Simulation summary

[ωB97X-D3(BJ)] transition state of the gas-phase ligand exchange Ti(N(CH3)2)2Cl2 + SiH3N(CH3)2 → Ti(N(CH3)2)3Cl + SiH3Cl, via the spin-singlet route: Si···Cl separation in the nascent bond = 2.29 Å, Mayer bond order of the developing silicon–chlorine bond = 0.68
[ωB97X-D3(BJ)] oxidative addition (OA) saddle point of the gas-phase reaction Rh(CH2CHCH2)(CO) + SiH2Cl2 → Rh(CH2CHCH2)(SiH2Cl)Cl(CO), via the spin-singlet route: length of the Si-Cl bond being cleaved = 2.19 Å, MBO(Si–Cl) for the breaking bond = 0.82, Rh···Si separation in the nascent bond = 2.38 Å, Mayer bond order of the developing rhodium–silicon bond = 0.60, Rh···Cl separation in the nascent bond = 2.41 Å, Mayer bond order of the developing rhodium–chlorine bond = 0.47